Calculated properties

formula  symmetry  system  functional  result
BaYCuTe3  Cmcm  -  DFT-r2SCAN  calculated widest gap near the Fermi level 0.823 eV; calculated gap between filled and empty levels 0.823 eV
In$_{5}$Ga$_{2}$Sn$_{4}$  C2/m  neutral Va$_\text{In}$ (9-fold site), 33-atom supercell, elemental reference states  PET-MAD-S 1.6 (machine-learned potential)  formation energy 0.30 eV